{"compound": "orthorhombic Cu6BaSi2 (1 0 0) surface", "space_group": "Cmcm", "method": "r²SCAN", "surface formation energy [J/m^2]": 1.15}
{"compound": "InAlO3", "space_group": "Pnma", "method": "r²SCAN", "cell volume per atom [Å³/atom]": 9.8}
{"compound": "orthorhombic ZnIrY", "space_group": "Pnma", "method": "r²SCAN", "elastic shear modulus [GPa]": 37, "E [GPa]": 101}
{"compound": "cubic SnPd6Zr (3 3 1) surface", "space_group": "Fm-3m", "method": "r²SCAN", "surface formation energy [J/m^2]": 1.71}